First-principles data

Within GGA-PBEsol, InGa3Al2Sb6 [Pmm2] is found to have a ΔHf of -0.10 eV per atom.
Cs4Na4PoTe3 [I4mm, No. 107] was studied in SCAN+rVV10 (remark: doubtful: it includes the strain energy of another functional's geometry), where its ΔHf equals -1.14 eV per atom.